DFT results

According to HSE06 ΔSCF, an O atom (bonded to 2 Si at 1.61 to 1.62 Å with an angle of 157°; 4.7 Å into the amorphous SiO2 from the interface) in a stack of SiO₂ on the (001) surface of Si₀.₅Ge₀.₅ constrained in plane to the silicon lattice (remark: atoms' shifts narrowly missed their lab check; one small model of the interface; the alloy is an ordered stand-in) has an O 1s binding energy shift relative to the average inside the amorphous SiO₂ of 0.15 eV.
According to HSE06 ΔSCF, an O atom (bonded to 2 Si at 1.62 to 1.63 Å with an angle of 145°; 2.6 Å from the defect's centre; 1.5 Å into the amorphous SiO2 from the interface) at an O vacancy with added F (charge +1; 1.8 Å into the amorphous SiO2 from the interface) in a stack of SiO₂ on the (001) surface of Si₀.₇₅Ge₀.₂₅ constrained in plane to the silicon lattice (remark: atoms' shifts narrowly missed their lab check; one small model of the interface; the alloy is an ordered stand-in) has an O 1s binding energy shift with respect to the same atom without the defect of 0.99 eV.
At the r2SCAN ΔSCF level, an O atom (neighbours Ga at 1.89 Å (which has 4 O), Ga at 1.91 Å (4 O), Zn at 1.95 Å (4 O); 2.12 Å from the defect) at an O vacancy (charge +2; the missing O was bonded to 2 In and 1 Ga; nearest metals Ga at 2.0 Å, In at 2.4 Å, Zn at 2.8 Å, Ga at 2.8 Å and In at 2.8 Å) in amorphous InGaZnO4 of low density (4.75 g/cm³) (remark: not checked against measurements; a learned potential made the glass; includes a lasting rearrangement of the glass; without the cell's charged background, about 0.2 eV higher per unit of positive charge) shows a ΔBE(O 1s) relative to the O mean in the defect-free film of 0.52 eV.
At the PBEsol ΔSCF on HSE06 geometries level, an O atom (bonded to 3 Al at 1.76 to 1.90 Å; 4.1 Å from the defect's centre; 2.8 Å into the amorphous Al2O3 from the interface) at an O vacancy (charge 0; 5.8 Å into the amorphous Al2O3 from the interface) in a stack of Al₂O₃ film on a cation-terminated (001) In₀.₅Ga₀.₅As substrate (remark: atoms' shifts narrowly missed their lab check; one small model of the interface; the alloy is an ordered stand-in) shows an O 1s binding energy shift with respect to the same atom without the defect of 0.05 eV, an O 1s binding-energy shift excluding final-state screening, vs. the same atom with no defect of 0.05 eV and a final-state contribution to the O 1s core-level shift relative to the same atom without the defect of 0.00 eV.
According to LAK ΔSCF on r2SCAN geometries, an O atom (of a hydroxyl; neighbours In at 2.24 Å (which has 6 O), In at 2.25 Å (6 O), In at 2.46 Å (5 O); H at 0.972 Å; 0.97 Å from the defect) at an O vacancy holding two H (charge +2; as one H on metal and a hydroxyl; the missing O was bonded to 4 In; nearest metals In at 2.1 Å, In at 2.2 Å, In at 2.3 Å, In at 2.7 Å and In at 3.6 Å) in amorphous In-Ga-Zn-O (In:Ga:Zn = 4:1:1) (remark: a learned potential made the glass; includes a lasting rearrangement of the glass; without the cell's charged background, about 0.2 eV higher per unit of positive charge) has a ΔBE(O 1s) relative to the O mean in the defect-free film of 1.96 eV.
According to r2SCAN ΔSCF on r2SCAN+rVV10 geometries, an O atom (bonded to C and Hf) of intact adsorbed Hf(OMe)4 on clean Mo(110) surface (adsorbed at a surface density of 0.89 × 10¹⁴ per cm²) (remark: not checked against measurements; the hole is probably overscreened in this small cell) has a core-level O 1s binding-energy shift (relative to O bonded to C and Hf in gaseous Hf(OMe)4, after adding the adsorbate-free surface's work function) of -0.71 eV and a final-state (screening) part of the O 1s shift (relative to O bonded to C and Hf in gaseous Hf(OMe)4, after adding the adsorbate-free surface's work function) of -1.94 eV.
According to RPBE ΔSCF on r2SCAN+rVV10 geometries, an O atom (bonded to O, and to Si of the surface) of intact adsorbed O2 on bare C54-TiSi2(001) (coverage 0.64 per nm²) (remark: not checked against measurements; the thin slab distorts; the surface is metastable, as it has a lower form; at best metastable, as a reacted form is lower) has a shift in O 1s core ionisation energy (binding energy plus adsorbate-free surface work function) relative to oxygen attached to 2 H in H₂O gas of -4.83 eV.
According to HSE06 ΔSCF on r2SCAN geometries, Pt on Al's site in alpha-Al2O3 in R-3c (charge +1, atom: O with 3 Al at 1.89 to 2.06 Å and 1 Pt at 2.00 Å, 2.0 Å from the defect) (remark: such values missed their lab check) has a ΔEB(O 1s) relative to the perfect crystal of 1.02 eV.